crystal, system, method, remark, result
F-terminated Ge(111) with one F per top-layer Ge atom, "etch step Cl2(g) → Cl (on its neighbour Ge) + Cl (on the site's own Ge), with the surface's Ge-Ge (the named bond) parted (the first reaction of Cl2 near the Ge-Ge back bond of (*Ge)2GeF2; once the site has reacted with 1 F2), simulation cell with a 1.25 nm² cross-section parallel to the surface", rev-vdW-DF2//r2SCAN+rVV10, not checked against measurements; an adsorbed atom starts beneath the surface, adsorption energy before reaction (negative if bound) -0.17 eV; reaction energy (from the separated reactants to the product) -1.48 eV
(101)-oriented alpha-cristobalite SiO₂ with a silanol number of 4.9 OH/nm2 (all single silanols), "reaction O-SiH2(NHtBu)* + HCOOH → O-SiH2(O2CH)* + tBuNH2 (co-reactant's ligand exchange; following O-H* + SiH2(NHtBu)2 → O-SiH2(NHtBu)* + tBuNH2; the grafted Si is bonded to one O of the surface), calculated in a cell of 1.63 square nanometers", rev-vdW-DF2//r2SCAN+rVV10, not checked against measurements, "adsorption energy before reaction (negative if bound) -0.65 eV; reaction energy (from the separated reactants to the separated products) 0.06 eV; reaction energy (from the separated reactants to the separated products, at the best site found) -0.15 eV"